Computed values

* amorphous phase of In-Ga-Zn-O with 4:2:3 cation stoichiometry, Zn atom (bonded to 5 O at 2.00 to 2.26 Å), non-defective cell, melt-quench realization 5: DFT (r2SCAN) (remark: such values missed their lab check; a learned potential made the glass) ⁶⁷Zn C_Q 21.0 MHz, asymmetry parameter η of the electric field gradient tensor 0.28
* amorphous indium-zinc oxide (1:2 In:Zn), Zn atom (with a share of the trapped electrons; neighbours O at 1.99, 2.06 and 2.18 Å; nearest metal Zn at 2.65 Å; 3.79 Å from the defect) at interstitial H (charge -1; as a hydroxyl; nearest metals Zn at 2.4 Å, In at 2.4 Å, In at 2.8 Å, Zn at 3.0 Å and In at 3.0 Å): HSE06 on r2SCAN geometries (remark: such values missed their lab check; a learned potential made the glass; it may ionize in a larger cell; metals trap two of the electrons, and in HSE06 such forms are almost never as stable as charge +1) ⁶⁷Zn C_Q -16.3 MHz, asymmetry parameter η of the electric field gradient tensor 0.85
* amorphous phase of In-Ga-Zn-O with 1:2:1 cation stoichiometry, Zn atom (bonded to 4 O at 1.90 to 2.00 Å), non-defective cell, melt-quench realization 3: DFT (r2SCAN) (remark: such values missed their lab check; a learned potential made the glass) ⁶⁷Zn C_Q 17.1 MHz, asymmetry parameter η of the electric field gradient tensor 0.37
* amorphous In-Zn oxide (In:Zn = 1:3), Zn atom (neighbours O at 1.91, 1.94, 2.05 and 2.07 Å; nearest metal Zn at 2.86 Å; 2.52 Å from the defect) at interstitial H (charge +1; as a hydroxyl; nearest metals Zn at 2.5 Å, Zn at 2.5 Å, Zn at 2.5 Å, Zn at 2.6 Å and Zn at 2.7 Å): LAK on r2SCAN geometries (remark: such values missed their lab check; a learned potential made the glass) ⁶⁷Zn C_Q 25.0 MHz, asymmetry parameter η of the electric field gradient tensor 0.53
* amorphous gallium-zinc oxide (5:1 Ga:Zn), Zn atom (bonded to 4 O; 3.52 Å from the defect) at an O vacancy (charge 0; the missing O was bonded to 3 Ga; nearest metals Ga at 1.4 Å, Ga at 1.5 Å, Ga at 2.1 Å, Ga at 3.2 Å and Ga at 3.3 Å): LAK on r2SCAN geometries (remark: such values missed their lab check; a learned potential made the glass; the sign means little, as η is near 1) ⁶⁷Zn C_Q 21.0 MHz
* amorphous InGaZnO4, Zn atom (bonded to 4 O at 1.89 to 2.06 Å) (the higher in coupling of 2 such), defect-free, quenched sample 4: DFT (r2SCAN) (remark: such values missed their lab check; a learned potential made the glass) ⁶⁷Zn C_Q -17.7 MHz, asymmetry parameter η of the electric field gradient tensor 0.72
* amorphous phase of In-Ga-Zn-O with 5:1:3 cation stoichiometry, Zn atom (bonded to 4 O at 1.93 to 2.03 Å), non-defective cell, melt-quench realization 4: HSE06 on r2SCAN geometries (remark: such values missed their lab check; a learned potential made the glass) ⁶⁷Zn C_Q 22.3 MHz
* amorphous phase of In-Ga-Zn-O with 2:1:2 cation stoichiometry, Zn atom (bonded to 4 O; to 5 O without the defect; 3.85 Å from the defect) at an O vacancy holding one H (charge -1; as H on metal; the missing O was bonded to 2 In and 2 Zn; nearest metals In at 2.2 Å, In at 2.2 Å, Zn at 2.5 Å, Zn at 2.9 Å and Zn at 3.0 Å): HSE06 on r2SCAN geometries (remark: such values missed their lab check; a learned potential made the glass; it may ionize in a larger cell; metals trap two of the electrons, and in HSE06 such forms are almost never as stable as charge +1; includes a lasting rearrangement of the glass) ⁶⁷Zn C_Q 33.3 MHz
* amorphous In-Ga-Zn oxide (In:Ga:Zn = 1:1:4), Zn atom (bonded to 4 O; 3.59 Å from the defect) at an O vacancy (charge +2; the missing O was bonded to 1 In, 1 Ga and 1 Zn; nearest metals In at 2.3 Å, Zn at 2.5 Å, Ga at 2.7 Å, In at 3.4 Å and In at 3.5 Å): HSE06 on r2SCAN geometries (remark: such values missed their lab check; a learned potential made the glass) ⁶⁷Zn C_Q 25.2 MHz
* amorphous phase of In-Ga-Zn-O with 1:3:6 cation stoichiometry, Zn atom (neighbours O at 1.92, 1.98, 2.15, 2.22 and 2.30 Å; nearest metal Ga at 2.80 Å; 3.67 Å from the defect) at interstitial H (charge +1; as a hydroxyl; nearest metals Zn at 2.4 Å, Ga at 2.4 Å, Ga at 2.5 Å, Ga at 2.5 Å and Zn at 2.6 Å): LAK on r2SCAN geometries (remark: such values missed their lab check; a learned potential made the glass; includes a lasting rearrangement of the glass) ⁶⁷Zn C_Q 17.8 MHz, asymmetry parameter η of the electric field gradient tensor 0.57
* amorphous gallium-zinc oxide (1:5 Ga:Zn), Zn atom (with a share of the trapped electrons; neighbours O at 2.00, 2.00 and 2.18 Å; nearest metal Zn at 2.41 Å; 2.6 Å from the defect) at interstitial H (charge -1; as a hydroxyl; nearest metals Zn at 2.5 Å, Zn at 2.5 Å, Zn at 2.6 Å, Zn at 2.6 Å and Zn at 3.1 Å): LAK on r2SCAN geometries (remark: such values missed their lab check; a learned potential made the glass; metals trap two of the electrons, and in HSE06 such forms are almost never as stable as charge +1; includes a lasting rearrangement of the glass) ⁶⁷Zn C_Q 19.7 MHz, asymmetry parameter η of the electric field gradient tensor 0.38
* amorphous phase of In-Ga-Zn-O with 3:1:2 cation stoichiometry, Zn atom (bonded to 4 O; 2.81 Å from the defect) at interstitial H (charge -1; as a hydroxyl; nearest metals Ga at 2.5 Å, In at 2.8 Å, Zn at 2.8 Å, Zn at 3.2 Å and Ga at 3.3 Å): DFT (r2SCAN) (remark: such values missed their lab check; a learned potential made the glass; it may ionize in a larger cell; metals trap two of the electrons, and in HSE06 such forms are almost never as stable as charge +1; the sign means little, as η is near 1) ⁶⁷Zn C_Q -23.3 MHz, asymmetry parameter η of the electric field gradient tensor 0.91
* amorphous phase of In-Ga-Zn-O with 1:1:2 cation stoichiometry, Zn atom (bonded to 4 O; 3.90 Å from the defect) at an O vacancy holding one H (charge -1; as H on metal; the missing O was bonded to 1 In, 1 Ga and 2 Zn; nearest metals In at 1.7 Å, In at 2.1 Å, Zn at 2.2 Å, Ga at 2.7 Å and Zn at 3.2 Å): DFT (r2SCAN) (remark: such values missed their lab check; a learned potential made the glass; metals trap two of the electrons, and in HSE06 such forms are almost never as stable as charge +1; includes a lasting rearrangement of the glass) ⁶⁷Zn C_Q 14.8 MHz, asymmetry parameter η of the electric field gradient tensor 0.82
* amorphous indium-zinc oxide (1:5 In:Zn), Zn atom (bonded to 4 O at 1.96 to 2.10 Å), non-defective cell, melt-quench realization 1: DFT (r2SCAN) (remark: such values missed their lab check; a learned potential made the glass) ⁶⁷Zn C_Q 20.5 MHz, asymmetry parameter η of the electric field gradient tensor 0.56
* amorphous phase of In-Ga-Zn-O with 2:1:1 cation stoichiometry, Zn atom (bonded to 4 O at 1.94 to 2.02 Å), non-defective cell, melt-quench realization 6: LAK on r2SCAN geometries (remark: such values missed their lab check; a learned potential made the glass) ⁶⁷Zn C_Q -15.6 MHz
* amorphous phase of In-Ga-Zn-O with 5:1:6 cation stoichiometry, Zn atom (bonded to 4 O; 3.79 Å from the defect) at interstitial H (charge -1; as a hydroxyl; nearest metals In at 2.6 Å, In at 2.7 Å, In at 2.7 Å, Zn at 2.8 Å and Ga at 2.9 Å): HSE06 on r2SCAN geometries (remark: such values missed their lab check; a learned potential made the glass; metals trap two of the electrons, and in HSE06 such forms are almost never as stable as charge +1; includes a lasting rearrangement of the glass; the sign means little, as η is near 1) ⁶⁷Zn C_Q -15.2 MHz
* amorphous indium-zinc oxide (2:1 In:Zn), Zn atom (bonded to 4 O; 4.00 Å from the defect) at an O vacancy (charge +2; the missing O was bonded to 3 In and 1 Zn; nearest metals Zn at 1.9 Å, In at 2.3 Å, In at 2.6 Å, In at 2.7 Å and In at 3.2 Å): HSE06 on r2SCAN geometries (remark: such values missed their lab check; a learned potential made the glass) ⁶⁷Zn C_Q 30.3 MHz
* amorphous gallium-zinc oxide (1:1 Ga:Zn), Zn atom (bonded to 4 O at 1.92 to 2.46 Å), non-defective cell, melt-quench realization 1: LAK on r2SCAN geometries (remark: such values missed their lab check; a learned potential made the glass) ⁶⁷Zn C_Q 36.6 MHz
* amorphous indium-zinc oxide (5:1 In:Zn), Zn atom (bonded to 3 O; to 4 O without the defect; 2.44 Å from the defect) at an O vacancy (charge +2; the missing O was bonded to 1 In and 2 Zn; nearest metals In at 2.4 Å, Zn at 2.4 Å, Zn at 2.7 Å, In at 3.6 Å and In at 3.7 Å): DFT (r2SCAN) (remark: such values missed their lab check; a learned potential made the glass) ⁶⁷Zn C_Q 50.2 MHz, asymmetry parameter η of the electric field gradient tensor 0.48
* amorphous gallium-zinc oxide (2:1 Ga:Zn), Zn atom (bonded to 5 O; 2.85 Å from the defect) at interstitial H (charge +1; as a hydroxyl; nearest metals Ga at 2.4 Å, Ga at 2.5 Å, Zn at 2.8 Å, Zn at 2.9 Å and Zn at 3.3 Å): DFT (r2SCAN) (remark: such values missed their lab check; a learned potential made the glass; includes a lasting rearrangement of the glass) ⁶⁷Zn C_Q 18.0 MHz, asymmetry parameter η of the electric field gradient tensor 0.30
* amorphous phase of In-Ga-Zn-O with 3:1:1 cation stoichiometry, Zn atom (bonded to 4 O; 3.40 Å from the defect) at interstitial H (charge -1; as H on metal; nearest metals In at 1.9 Å, In at 2.0 Å, In at 2.7 Å, Zn at 2.9 Å and In at 3.2 Å): LAK on r2SCAN geometries (remark: such values missed their lab check; a learned potential made the glass; usually not the lowest form at this charge; includes a lasting rearrangement of the glass) ⁶⁷Zn C_Q 32.7 MHz
* amorphous gallium-zinc oxide (1:2 Ga:Zn), Zn atom (bonded to 4 O and 1 H; to 4 O without the defect; 1.68 Å from the defect) at an O vacancy holding two H (charge 0; as two H on metals; the missing O was bonded to 2 Ga and 1 Zn; nearest metals Ga at 1.8 Å, Zn at 2.0 Å, Zn at 2.5 Å, Zn at 2.6 Å and Zn at 3.5 Å): DFT (r2SCAN) (remark: such values missed their lab check; a learned potential made the glass; includes a lasting rearrangement of the glass) ⁶⁷Zn C_Q -10.3 MHz, asymmetry parameter η of the electric field gradient tensor 0.75
* amorphous phase of In-Ga-Zn-O with 2:3:1 cation stoichiometry, Zn atom (bonded to 4 O; 2.14 Å from the defect) at an O vacancy (charge 0; the missing O was bonded to 2 In, 1 Ga and 1 Zn; nearest metals Ga at 1.6 Å, In at 1.7 Å, Zn at 2.1 Å, In at 2.5 Å and In at 3.5 Å): DFT (r2SCAN) (remark: such values missed their lab check; a learned potential made the glass) ⁶⁷Zn C_Q 32.1 MHz, asymmetry parameter η of the electric field gradient tensor 0.62